First-principles data

We ran PBEsol on TaMoCo4 (space group F-43m) and found that its ΔHf is -0.13 eV/atom.
When BaNb2F6 (space group P-31m) is calculated with HSE06, the ΔHf is -2.90 eV/atom.
We ran r2SCAN on Y3FeZn2 (space group P4/mmm) and found that its ΔHf is -0.19 eV/atom.
When ordered BiSBr0.5I0.5 (space group Pmm2) is calculated with LDA (remark: doubtful: it relaxed to a cell whose proportions differ from the given one's by over 8%), the ΔHf is -0.65 eV/atom.